GGA-PBEsol gives Cs2CuNaO2 (C2/m, #12) a ⟨d_NN⟩ (Na site, 2-fold coordination) of 2.196 Å. GGA-PBEsol gives GeNa2O2 (C2/c, #15) a ⟨d_NN⟩ (Na site, 2-fold coordination) of 2.238 Å. rev-vdW-DF2 gives In3Na5O4 (Cm) a ⟨d_NN⟩ (Na site, 2-fold coordination) of 2.227 Å. GGA-PBE gives NaAu7O4 (C2/m) a ⟨d_NN⟩ (Na site, 2-fold coordination) of 2.252 Å.